Simulation summary

- amorphous Si3N4 with 4.3 NH2 and 4.3 NH per nm², reaction [C2H2N3]* + Mo(CO)6 → [C2H2N3]Mo(CO)5* + CO at a full inhibitor layer of 1,2,4-triazole (bound by triazole + NH2* → C2H2N3* + NH3; 3.4 per nm²), 1.16 nm² cell: r2SCAN+rVV10 (remark: not checked against measurements; its edge-sharing tetrahedra may be unusually reactive; one patch of a glass that a learned potential made; the slab has a lower form) ΔETS (vs. separated reactants) 0.64 eV, energy barrier with respect to the adsorbed state 1.30 eV, energy of the adsorbed products relative to the separated reactants -0.03 eV, overall reaction energy, separated reactants to separated products 0.15 eV